DFT results

formula & symmetry & functional & volume [Å³/atom] \\
\hline
tetragonal Rh4La2Sb3Te & P-4m2, no. 115 & DFT-r2SCAN & 22 \\
cubic Sc3Te3Se & I4_132, no. 214 & r²SCAN+rVV10 & 26 \\